r2SCAN+rVV10 predicts that a full inhibitor layer of butanethiol (bound by BuSH → C4H9S* + ½ H2) on clean Ta(110) (lateral cell area 1.23 nm², 5.7 molecules per square nanometre) has a mean d(S-Ta) of the bonds to the surface of 2.56 Å, an average Bader charge on each molecule's largest adsorbed fragment of -0.81 e and a shift in the slab cell's dipole moment on inhibitor coverage, relative to the uninhibited surface (positive end towards vacuum counted as positive) of 1.93 e Å.